Computed values

densified amorphous SiO2, one CH4 molecule | rev-vdW-DF2 on r²SCAN+rVV10 geometries (remark: not checked against measurements; the glass is a bond-switching model) | median percolation barrier for permeation through 5 glass cells, each measured from the free gas 2.75 eV | median diffusion activation energy ED (5 cells, maximum along the most favourable pathway through the glass, measured from the most stable site) 2.68 eV